Simulation summary

Cu2AlBSe4 (space group I-4); r²SCAN; electronic dielectric permittivity εel (r2SCAN meta-GGA): 7.82
Pb(BF4)Cl (space group Pmn2_1); r²SCAN; electronic dielectric permittivity εel (r2SCAN meta-GGA): 3.07
HgZn3Te4 (space group Pmn21); r²SCAN; electronic dielectric permittivity εel (r2SCAN meta-GGA): 8.55
PbGeO3 (space group R-3); r²SCAN; electronic dielectric permittivity εel (r2SCAN meta-GGA): 3.74
zircon (ZrSiO4); r²SCAN; electronic dielectric permittivity εel (r2SCAN meta-GGA): 3.88; vs measured: electronic permittivity = 3.84 (zircon, at optical frequencies, approximate)
zircon-type YAsO4 (space group I41/amd); r²SCAN; electronic dielectric permittivity εel (r2SCAN meta-GGA): 3.34
Sc3TeI7 (space group P3m1); r²SCAN; electronic dielectric permittivity εel (r2SCAN meta-GGA): 5.50
Bi2Si3O9 (space group P6_3/m); r²SCAN; electronic dielectric permittivity εel (r2SCAN meta-GGA): 3.44